With LDA, we obtain for NiAs-type AlAs a density of states within about 0.2 eV of the Fermi energy of 0.196 states/eV per atom and a mean Fermi speed of 6.903 10⁵ m/s.
With PBEsol, we obtain for CaCu3Si (I4mm) (on the lattice of CaPt3Si) a density of states within about 0.2 eV of the Fermi energy of 0.510 states/eV per atom, a ħω_p (directional average) of 5.574 eV, an intraband plasma frequency ω$_{p}$ (E ∥ ab) of 5.439 eV, a c-axis Drude plasma frequency of 5.834 eV, a direction-averaged ρλ of 10.53 10⁻¹⁶ Ω m² and a ρλ perpendicular to the c-axis of 10.61 10⁻¹⁶ Ω m².
With r2SCAN, we obtain for Ti$_{2}$HfBi (P4/mmm, no. 123) a density of states within about 0.2 eV of the Fermi energy of 1.020 states/eV per atom and a mean Fermi speed of 2.572 10⁵ m/s.
Calculations on MgRh$_{2}$AgB (P4/mmm, no. 123) with PBEsol yield a density of states within about 0.2 eV of the Fermi energy of 0.172 states/eV per atom, a Hill-averaged shear modulus G$_{H}$ of 65.50 GPa, an E$_{VRH}$ of 173.6 GPa, an elastic stiffness coefficient c$_{11}$ of 343.4 GPa, an elastic stiffness coefficient c$_{12}$ of 114.1 GPa and an elastic stiffness coefficient c$_{13}$ of 71.19 GPa.
With HSE06, we obtain for TbOF (P4/nmm, no. 129) (using the ErOF cell parameters) a density of states within about 0.2 eV of the Fermi energy of 0.694 states/eV per atom, a spin polarization near E$_{F}$ of -99.88 % and a maximum site-projected spin moment of 5.919 μB.
Calculations on MgYZn$_{2}$Hg (I-4m2, no. 119) with HSEsol yield a density of states within about 0.2 eV of the Fermi energy of 0.436 states/eV per atom.
With BEEF-vdW, we obtain for Sn$_{2}$PbSi (P3m1, no. 156) (at 4.5 gigapascals) a density of states within about 0.2 eV of the Fermi energy of 0.212 states/eV per atom.
Calculations on CuCoP (F-43m, no. 216) with SCAN+rVV10 (remark: doubtful: a missing or small moment may come from starting with too little spin, or none) yield a density of states within about 0.2 eV of the Fermi energy of 0.760 states/eV per atom and a mean Fermi speed of 4.718 10⁵ m/s.